Calculated properties

Within GGA-PBEsol, neutral interstitial boron (B_i) in LaAu [Cmcm] ((001)-oriented, in-plane biaxial strain of -0.5%, supercell size 24 atoms) is found to have a density of states within about 0.4 eV of the Fermi energy of 0.830 states/eV per atom.

Cobalt-site copper (CuCo) (4-fold site) in Co5O8 [F-43m] (1-in-10 replacement) was studied in r²SCAN (remark: doubtful), where its density of states within about 0.4 eV of the Fermi energy equals 0.595 states/eV per atom and its near-EF spin polarization equals -74.06 %.

Within GGA-PBEsol, CoPtNi [P4/nmm] (remark: doubtful) is found to have a density of states within about 0.4 eV of the Fermi energy of 2.128 states/eV per atom and a near-EF spin polarization of -51.40 %.

RuRh2CoAl4 [P4mm] was studied in GGA-PBEsol, where its density of states within about 0.4 eV of the Fermi energy equals 0.345 states/eV per atom.

Within r²SCAN, silver-site mercury (HgAg) (next to 9 Ag, 1 Bi, 3 Sb and 1 Sr) in SrAg4SbBi [R3m] (1-in-16 replacement) is found to have a density of states within about 0.4 eV of the Fermi energy of 0.190 states/eV per atom.

A neutral missing aluminum atom (VAl) (next to 6 Al, 3 Co and 3 Cu) in CoNiCu2Al6 [P3m1] (30-site supercell) was studied in GGA-PBEsol, where its density of states within about 0.4 eV of the Fermi energy equals 0.317 states/eV per atom.

CdI2-type PtSe2 was studied in rev-vdW-DF2, where its density of states within about 0.4 eV of the Fermi energy equals 0.246 states/eV per atom.

Ru3IrO8 [P2/m] was studied in r²SCAN, where its density of states within about 0.4 eV of the Fermi energy equals 0.487 states/eV per atom.

Within GGA-PBEsol, a neutral missing antimony atom (VSb) in ordered InP0.25As0.5Sb0.25 [Cmmm] (32-site supercell) is found to have a density of states within about 0.4 eV of the Fermi energy of 0.394 states/eV per atom.

Within TPSS, rock-salt ZrN [Fm-3m] is found to have a density of states within about 0.4 eV of the Fermi energy of 0.321 states/eV per atom.

A neutral missing platinum atom (VPt) in PtNiCuAl3 [P4mm] (24-site supercell) was studied in revTPSS, where its density of states within about 0.4 eV of the Fermi energy equals 0.290 states/eV per atom.

Within r²SCAN, the (010) surface of monoclinic NbTe2 [C2/m] (7.3 Å film) is found to have a density of states within about 0.4 eV of the Fermi energy of 0.489 states/eV per atom.

Within r²SCAN, calcium-site zirconium (ZrCa) in LiCaCu4 [Cmmm] (+0.5% biaxial strain in the (100) plane ({11-20} of the parent hexagonal lattice), 25% Zr doping) is found to have a density of states within about 0.4 eV of the Fermi energy of 0.464 states/eV per atom.

Neutral lead on the rhodium site (PbRh) in RhPb2 [I4/mcm] (24-site supercell) was studied in r²SCAN, where its density of states within about 0.4 eV of the Fermi energy equals 0.542 states/eV per atom.

A neutral missing molybdenum atom (VMo) (site 2 of 2) in TiMo2PtS8 [P3m1] (36-site supercell) was studied in PBE+D3(BJ), where its density of states within about 0.4 eV of the Fermi energy equals 0.470 states/eV per atom.

Within GGA-PBEsol, fcc Pt (remark: doubtful) is found to have a density of states within about 0.4 eV of the Fermi energy of 1.568 states/eV per atom.

Ag12In2GaSn [I4/mmm] was studied in GGA-PBE, where its density of states within about 0.4 eV of the Fermi energy equals 0.297 states/eV per atom.

Within GGA-PBE, Mn3Ir2Al3 [P-6m2] is found to have a density of states within about 0.4 eV of the Fermi energy of 0.549 states/eV per atom and a max. atomic spin moment ms of 3.306 Bohr magnetons.

Within GGA-PBE, ordered Ge0.5SiSn0.5C [P3m1] is found to have a density of states within about 0.4 eV of the Fermi energy of 0.128 states/eV per atom.

Within GGA-PBEsol, zirconium-site hafnium (HfZr) in ZrTa4C5 [R-3m] (1-in-4 replacement) (remark: doubtful) is found to have a density of states within about 0.4 eV of the Fermi energy of 0.269 states/eV per atom.

Tellurium-site antimony (SbTe) in PtSeTe [P3m1] (1-in-9 replacement) was studied in LDA, where its density of states within about 0.4 eV of the Fermi energy equals 0.312 states/eV per atom.

Within r²SCAN, HfNbZr2Ti2N6 [Pm] is found to have a density of states within about 0.4 eV of the Fermi energy of 0.403 states/eV per atom.

Within GGA-PBE, a neutral missing germanium atom (VGe) (next to 1 Pd, 5 Pt and 2 Si) in Pt3PdGe2Si2 [Pm] (32-site supercell) is found to have a density of states within about 0.4 eV of the Fermi energy of 0.251 states/eV per atom.

Within GGA-PBEsol, a neutral missing tin atom (VSn) in α-SnO [P4/nmm] (32-site supercell) is found to have a density of states within about 0.4 eV of the Fermi energy of 0.123 states/eV per atom.

Within PW91, HfOs2 Laves phase is found to have a density of states within about 0.4 eV of the Fermi energy of 0.893 states/eV per atom.

ordered Ba0.5Sr0.5TiTe3 [P-6m2] was studied in PW91, where its density of states within about 0.4 eV of the Fermi energy equals 0.501 states/eV per atom.

Germanium-site arsenic (AsGe) in ordered W0.5Mo0.5Ge0.5Si1.5 [Cm] (dopant: As, 25%) was studied in GGA-PBEsol, where its density of states within about 0.4 eV of the Fermi energy equals 0.183 states/eV per atom.

Carbon-site sulfur (SC) in TiTaCN [R3m] (1-in-7 replacement) was studied in r²SCAN, where its density of states within about 0.4 eV of the Fermi energy equals 0.375 states/eV per atom.

Within GGA-PBEsol, zirconium-site lutetium (LuZr) (site 2 of 6) in YTiZr2 [P3m1] (dopant: Lu, 16.7%) is found to have a density of states within about 0.4 eV of the Fermi energy of 1.346 states/eV per atom.

Ge3C [P63mc] was studied in GGA-PBE, where its density of states within about 0.4 eV of the Fermi energy equals 0.142 states/eV per atom.

Within r²SCAN, ordered Si0.5Sn0.5 [P3m1] is found to have a density of states within about 0.4 eV of the Fermi energy of 0.137 states/eV per atom.

As4P [Cm] was studied in GGA-PBE, where its density of states within about 0.4 eV of the Fermi energy equals 0.129 states/eV per atom.